Relaxed structures from a DFT study of interstitial B at the coincidence interface of Si-terminated NiSi2(111) with N-terminated TiN(111)

They can include metastable forms and reference structures, such as a clean host or a free molecule. Learned potentials proposed many of the starting structures, and made any amorphous part.

A slab (BN48Ni36Si72Ti36), relaxed in r2SCAN with the first 45 atoms held:
193
Lattice="9.52 3.2978 0 -7.616 6.5957 0 0 0 37.05" pbc="T T F"
Ti 0.306 1.656 12.431
Ti 2.287 3.661 12.417
Ti -0.454 4.377 12.404
Ti -3.348 4.911 12.533
Ti 3.202 8.759 12.548
Ti -2.504 2.222 12.554
Ti 5.094 3.204 12.62
Ti 4.212 5.913 12.556
Ti 1.45 6.527 12.563
Ti -1.447 7.036 12.591
Ti -4.405 7.54 12.559
Ti 0.417 9.352 12.62
N 1.895 2.041 13.598
N -0.888 2.814 13.59
N 1.159 4.834 13.589
N 6.697 3.858 13.659
N -1.688 5.34 13.724
N 0.177 7.631 13.656
N -2.803 8.081 13.655
N 0.099 0.089 13.759
N -3.789 3.319 13.809
N 3.753 4.257 13.755
N -4.71 5.871 13.808
N 3.059 7.093 13.819
Si -4.98 4.329 14.694
Si 1.004 1.163 14.906
Si -1.187 4.036 14.895
Si 2.369 4.491 14.895
Si 6.536 4.207 15.338
Si 0.58 7.601 15.334
Si -3.011 7.752 15.336
Ni -3.132 3.182 15.876
Ni -4.908 6.486 15.88
Ni 2.627 6.594 15.879
Ni 0.74 3.223 16.095
Ni 8.427 3.162 16.114
Ni 4.562 3.312 16.117
Ni -1.251 6.493 16.138
Si -1.142 2.089 16.631
Si 2.664 2.154 16.641
Si 0.696 5.419 16.644
Si -3.08 5.336 16.718
Si 4.481 5.473 16.72
Si -1.163 8.72 16.693
Si 2.723 8.744 16.725
N 1.996 2.124 6.501
N -0.874 2.677 6.5
N -3.728 3.229 6.519
N 6.744 3.774 6.528
N 3.9 4.327 6.516
N 1.041 4.886 6.5
N -1.82 5.434 6.512
N -4.672 5.974 6.518
N 2.944 7.082 6.52
N 0.085 7.636 6.526
N -2.762 8.175 6.526
N 1.986 9.821 6.516
Ti -1.184 1.028 7.331
Ti 3.579 2.681 7.33
Ti 0.721 3.23 7.297
Ti -2.134 3.782 7.318
Ti -4.991 4.329 7.335
Ti 5.485 4.878 7.342
Ti 2.627 5.426 7.322
Ti -0.233 5.98 7.326
Ti -3.09 6.533 7.337
Ti -5.947 7.078 7.322
Ti 1.67 8.173 7.342
Ti -1.183 8.726 7.362
N 0.393 1.575 8.839
N 2.318 3.772 8.839
N -0.547 4.34 8.835
N 5.162 3.218 8.886
N -3.403 4.881 8.879
N -6.265 5.429 8.883
N 7.048 5.429 8.867
N 4.211 5.973 8.883
N 1.366 6.543 8.866
N -1.489 7.083 8.881
N -4.349 7.61 8.865
N 0.394 9.285 8.886
Ti 1.992 2.111 9.978
Ti -0.881 2.685 9.973
Ti 3.898 4.327 10.013
Ti 1.054 4.89 9.973
Ti -1.817 5.434 9.998
Ti -4.673 5.966 10.036
Ti -7.534 6.525 10.014
Ti 5.786 6.53 10.035
Ti 2.951 7.086 10.043
Ti 6.732 3.783 10.067
Ti 0.102 7.642 10.062
Ti -2.766 8.159 10.06
N 0.719 3.228 11.178
N -2.138 3.797 11.239
N 2.64 5.42 11.249
N -5.958 7.066 11.249
N 3.586 2.629 11.268
N -4.992 4.328 11.297
N 8.289 4.347 11.269
N 5.463 4.866 11.301
N -0.192 6.013 11.258
N -3.068 6.52 11.29
N 1.669 8.198 11.3
N -1.183 8.73 11.346
Si -3.103 3.206 18.185
Si -4.946 6.488 18.19
Si 2.651 6.555 18.192
Si 0.745 3.217 18.308
Si 8.41 3.224 18.323
Si 4.516 3.264 18.325
Si -1.189 6.468 18.339
Ni -1.198 2.136 19.03
Ni 2.653 2.072 19.045
Ni 0.771 5.442 19.041
Ni -1.167 8.72 19.023
Ni -3.094 5.374 19.085
Ni 4.528 5.455 19.083
Ni 2.682 8.719 19.1
Si 0.727 1.032 19.809
Si -1.156 4.321 19.799
Si 2.642 4.304 19.789
Si 6.441 4.329 19.8
Si -3.063 7.591 19.809
Si 0.748 7.626 19.81
Si -4.976 4.316 19.865
Si -1.167 2.13 21.368
Si 2.649 2.096 21.378
Si -3.091 5.399 21.394
Si 0.746 5.414 21.37
Si 4.56 5.432 21.388
Si -1.161 8.717 21.369
Si 2.646 8.712 21.408
Ni 0.722 1.028 22.146
Ni -1.165 4.329 22.124
Ni 2.658 4.299 22.107
Ni 6.473 4.325 22.124
Ni -3.055 7.6 22.135
Ni 0.723 7.608 22.139
Ni 4.539 7.609 22.194
Si -3.052 3.212 22.941
Si 0.725 3.226 22.908
Si 4.589 3.222 22.888
Si 8.354 3.219 22.946
Si -4.994 6.532 22.924
Si 2.627 6.503 22.91
Si -1.17 6.489 22.964
Si 2.678 4.318 24.444
Si -4.995 4.337 24.502
Si -1.177 4.26 24.549
Si 6.559 4.362 24.54
Si -3.059 7.608 24.472
Si 0.709 7.577 24.483
Si 0.639 1.079 24.582
Ni 8.351 3.119 25.229
Ni -3.116 3.249 25.217
Ni 4.63 3.222 25.153
Ni 0.78 3.299 25.169
Ni 2.619 6.5 25.197
Ni -4.988 6.55 25.198
Ni -1.2 6.491 25.282
Si 2.676 2.171 25.881
Si 4.53 5.405 25.974
Si 2.659 8.691 26.014
Si -3.125 5.42 26.065
Si 0.723 5.432 26.061
Si -1.159 8.698 26.073
Ni -1.121 2.087 26.519
Si -3.049 3.18 27.527
Si 4.602 3.234 27.504
Si 0.687 3.251 27.515
Si 8.374 3.206 27.566
Si 2.579 6.495 27.576
Si -5.008 6.612 27.573
Si -1.234 6.542 27.659
Ni 2.712 2.27 28.066
Ni 4.488 5.406 28.206
Ni 2.693 8.665 28.272
Ni -3.165 5.39 28.359
Ni 0.671 5.395 28.371
Ni -1.17 8.74 28.393
Ni 0.569 1.18 28.537
Si -1.345 2.125 28.973
Si -3.182 7.638 29.134
Si 0.77 7.594 29.139
Si -1.25 4.476 29.177
Si 2.524 4.267 29.302
Si 4.528 7.511 29.265
Si 6.15 4.222 29.389
B -6.55 6.76 30.061
Si 2.352 1.802 30.306
Si 4.336 5.334 30.6
Si 2.57 8.222 30.675

A slab (N48Ni36Si72Ti36), relaxed in r2SCAN with the first 45 atoms held:
192
Lattice="9.52 3.2978 0 -7.616 6.5957 0 0 0 37.05" pbc="T T F"
Ti 0.306 1.656 12.431
Ti 2.287 3.661 12.417
Ti -0.454 4.377 12.404
Ti -3.348 4.911 12.533
Ti 3.202 8.759 12.548
Ti -2.504 2.222 12.554
Ti 5.094 3.204 12.62
Ti 4.212 5.913 12.556
Ti 1.45 6.527 12.563
Ti -1.447 7.036 12.591
Ti -4.405 7.54 12.559
Ti 0.417 9.352 12.62
N 1.895 2.041 13.598
N -0.888 2.814 13.59
N 1.159 4.834 13.589
N 6.697 3.858 13.659
N -1.688 5.34 13.724
N 0.177 7.631 13.656
N -2.803 8.081 13.655
N 0.099 0.089 13.759
N -3.789 3.319 13.809
N 3.753 4.257 13.755
N -4.71 5.871 13.808
N 3.059 7.093 13.819
Si -4.98 4.329 14.694
Si 1.004 1.163 14.906
Si -1.187 4.036 14.895
Si 2.369 4.491 14.895
Si 6.536 4.207 15.338
Si 0.58 7.601 15.334
Si -3.011 7.752 15.336
Ni -3.132 3.182 15.876
Ni -4.908 6.486 15.88
Ni 2.627 6.594 15.879
Ni 0.74 3.223 16.095
Ni 8.427 3.162 16.114
Ni 4.562 3.312 16.117
Ni -1.251 6.493 16.138
Si -1.142 2.089 16.631
Si 2.664 2.154 16.641
Si 0.696 5.419 16.644
Si -3.08 5.336 16.718
Si 4.481 5.473 16.72
Si -1.163 8.72 16.693
Si 2.723 8.744 16.725
N 1.996 2.124 6.501
N -0.874 2.677 6.5
N -3.728 3.228 6.519
N 6.744 3.774 6.528
N 3.9 4.327 6.516
N 1.041 4.886 6.5
N -1.82 5.434 6.512
N -4.672 5.973 6.518
N 2.944 7.082 6.52
N 0.085 7.636 6.527
N -2.762 8.175 6.526
N 1.986 9.821 6.516
Ti -1.184 1.028 7.331
Ti 3.579 2.681 7.33
Ti 0.721 3.23 7.297
Ti -2.134 3.782 7.318
Ti -4.991 4.329 7.335
Ti 5.485 4.878 7.342
Ti 2.627 5.426 7.323
Ti -0.233 5.98 7.326
Ti -3.09 6.532 7.337
Ti -5.946 7.077 7.322
Ti 1.67 8.173 7.343
Ti -1.183 8.726 7.362
N 0.393 1.575 8.839
N 2.318 3.772 8.839
N -0.547 4.34 8.835
N 5.162 3.218 8.886
N -3.403 4.881 8.879
N -6.265 5.429 8.883
N 7.048 5.429 8.867
N 4.211 5.973 8.883
N 1.366 6.542 8.866
N -1.489 7.082 8.881
N -4.348 7.61 8.866
N 0.394 9.285 8.886
Ti 1.992 2.111 9.978
Ti -0.881 2.685 9.974
Ti 3.898 4.327 10.013
Ti 1.054 4.89 9.973
Ti -1.818 5.434 9.998
Ti -4.674 5.966 10.036
Ti -7.534 6.525 10.014
Ti 5.785 6.53 10.035
Ti 2.951 7.086 10.043
Ti 6.732 3.783 10.067
Ti 0.102 7.642 10.062
Ti -2.767 8.159 10.06
N 0.719 3.228 11.178
N -2.138 3.797 11.239
N 2.64 5.419 11.249
N -5.958 7.066 11.249
N 3.586 2.629 11.268
N -4.992 4.328 11.297
N 8.289 4.347 11.269
N 5.463 4.866 11.301
N -0.192 6.013 11.258
N -3.068 6.52 11.29
N 1.669 8.198 11.3
N -1.183 8.729 11.346
Si -3.104 3.208 18.187
Si -4.943 6.487 18.189
Si 2.651 6.56 18.19
Si 0.743 3.218 18.309
Si 8.411 3.228 18.323
Si 4.515 3.269 18.324
Si -1.186 6.473 18.339
Ni -1.2 2.138 19.039
Ni 2.652 2.07 19.037
Ni 0.775 5.446 19.036
Ni -1.168 8.726 19.02
Ni -3.089 5.377 19.089
Ni 4.522 5.463 19.088
Ni 2.684 8.724 19.101
Si 0.728 1.036 19.815
Si -1.149 4.325 19.802
Si 2.64 4.299 19.786
Si 6.434 4.333 19.803
Si -3.062 7.596 19.808
Si 0.748 7.631 19.802
Si -4.973 4.325 19.869
Si -1.174 2.134 21.378
Si 2.648 2.093 21.371
Si -3.079 5.407 21.398
Si 0.753 5.42 21.364
Si 4.549 5.441 21.393
Si -1.166 8.728 21.366
Si 2.648 8.724 21.409
Ni -1.145 4.337 22.127
Ni 2.651 4.284 22.101
Ni 6.45 4.332 22.131
Ni -3.052 7.609 22.136
Ni 0.719 7.619 22.127
Ni 0.72 1.037 22.157
Ni -4.975 4.333 22.201
Si -3.04 3.225 22.93
Si 0.73 3.225 22.946
Si 4.576 3.222 22.913
Si 8.34 3.229 22.929
Si 2.626 6.496 22.868
Si -4.989 6.554 22.939
Si -1.168 6.499 22.961
Si 2.664 4.288 24.448
Si -1.153 4.273 24.545
Si -4.978 4.352 24.503
Si 6.534 4.368 24.542
Si -3.056 7.624 24.482
Si 0.709 7.584 24.466
Si 0.641 1.084 24.593
Ni 2.616 6.472 25.128
Ni 8.33 3.135 25.201
Ni 4.597 3.22 25.196
Ni -3.083 3.269 25.196
Ni 0.782 3.279 25.236
Ni -4.972 6.584 25.225
Ni -1.189 6.507 25.274
Si 4.552 5.432 25.919
Si 2.652 8.682 25.882
Si 2.664 2.176 26.017
Si -3.103 5.43 26.061
Si 0.724 5.431 26.06
Si -1.167 8.712 26.077
Ni -1.126 2.055 26.551
Si -2.994 3.204 27.523
Si 2.593 6.452 27.493
Si 0.662 3.176 27.607
Si 8.39 3.195 27.559
Si 4.551 3.263 27.558
Si -5.023 6.607 27.619
Si -1.203 6.572 27.652
Ni 4.554 5.49 28.121
Ni 2.668 8.57 28.068
Ni 2.683 2.274 28.283
Ni -3.122 5.423 28.343
Ni 0.688 5.422 28.364
Ni -1.191 8.775 28.395
Ni 0.638 1.014 28.75
Si -1.28 2.089 28.996
Si 2.673 4.451 29.14
Si 0.784 7.683 29.13
Si -1.221 4.459 29.153
Si -3.11 7.63 29.166
Si 4.512 7.612 29.253
Si 6.145 4.301 29.357
Si 2.294 1.273 30.347
Si 2.646 8.995 30.331
Si 4.381 5.455 30.538
